Calculated properties

Q: What does rVV10 give for ZrPtS₄ [C2/m] (+1.6% [001] uniaxial strain)?
A: The wavenumber of the lowest-lying optical phonon at the Brillouin zone centre (negative if imaginary) is -109.7 1/cm.

Task: estimate the PBE+D4 result for InAlSb2 [P-4m2] (+2.4% uniaxial strain along [001], other dimensions held).
Answer: wavenumber of the lowest-lying optical phonon at the Brillouin zone centre (negative if imaginary) 47.80 1/cm

Q: What does EAM (force field) give for Ti [P6/mmm]?
A: The wavenumber of the lowest-lying optical phonon at the Brillouin zone centre (negative if imaginary) is -91.21 1/cm.

Task: estimate the Tersoff (force field) result for zincblende gallium(III) nitride ((110) plane strained biaxially by -2.4%).
Answer: wavenumber of the lowest-lying optical phonon at the Brillouin zone centre (negative if imaginary) 813.2 1/cm